{"compound": "tetragonal AgCuAl2Te4", "space_group": "I-42m", "method": "r²SCAN", "remark": "without LO-TO splitting", "highest zone-center phonon [cm⁻¹]": 340}
{"compound": "inverse spinel cadmium stannate", "space_group": "Imma", "method": "r²SCAN", "remark": "without LO-TO splitting", "highest zone-center phonon [cm⁻¹]": 615}
{"compound": "Ti4Pt", "space_group": "R-3m", "system": "on the lattice of V4Pt", "method": "r²SCAN", "remark": "without LO-TO splitting", "highest zone-center phonon [cm⁻¹]": 324}
{"compound": "Cu2HgSiSeTe3", "space_group": "Cm", "method": "r²SCAN", "remark": "without LO-TO splitting", "highest zone-center phonon [cm⁻¹]": 369}
{"compound": "monoclinic Sr2HgO2Br2", "space_group": "C2/m", "method": "WC", "remark": "without LO-TO splitting", "highest zone-center phonon [cm⁻¹]": 576}
{"compound": "NaSr2AcTe2Se2", "space_group": "P2/m", "method": "r²SCAN", "remark": "without LO-TO splitting", "highest zone-center phonon [cm⁻¹]": 174}
{"compound": "rhombohedral NbCo3Si4", "space_group": "R3", "method": "r²SCAN", "remark": "without LO-TO splitting", "highest zone-center phonon [cm⁻¹]": 438}
{"compound": "monoclinic K2LuInO4", "space_group": "P2/m", "method": "r²SCAN", "remark": "without LO-TO splitting", "highest zone-center phonon [cm⁻¹]": 520}
{"compound": "tetragonal Ni7Al", "space_group": "I4/mmm", "system": "biaxial ε∥ = -0.75%, (100) plane", "method": "PET-OMat-S (machine-learned potential)", "remark": "without LO-TO splitting", "highest zone-center phonon [cm⁻¹]": 336}
{"compound": "monoclinic ordered Sc0.5Ga0.5N", "space_group": "Cm", "system": "+1% [010] uniaxial strain", "method": "r²SCAN", "remark": "without LO-TO splitting", "highest zone-center phonon [cm⁻¹]": 703}
{"compound": "Ir2TiAl4", "space_group": "R-3m", "method": "PET-OMAD-S (machine-learned potential)", "remark": "without LO-TO splitting", "highest zone-center phonon [cm⁻¹]": 386}
{"compound": "tetragonal ordered TaTiGe0.5Si0.5", "space_group": "P4mm", "method": "HSE", "remark": "without LO-TO splitting", "highest zone-center phonon [cm⁻¹]": 422}
{"compound": "orthorhombic Nb4Mo3Pt", "space_group": "Pmmm", "system": "biaxial ε∥ = +4.5%, (001) plane", "method": "HSE", "remark": "without LO-TO splitting", "highest zone-center phonon [cm⁻¹]": 256}
{"compound": "rhombohedral InGaCdO4", "space_group": "R3m", "system": "constrained to the InGaZnO4 lattice", "method": "GGA-PBEsol", "remark": "without LO-TO splitting", "highest zone-center phonon [cm⁻¹]": 709}
{"compound": "monoclinic MoSTe", "space_group": "Cm", "system": "+3% [010] uniaxial strain", "method": "PET-OMat-S+D3(BJ) (machine-learned potential)", "remark": "without LO-TO splitting", "highest zone-center phonon [cm⁻¹]": 412}
{"compound": "orthorhombic zirconium nitride bromide", "space_group": "Pmmn", "method": "rev-vdW-DF2", "remark": "without LO-TO splitting", "highest zone-center phonon [cm⁻¹]": 639}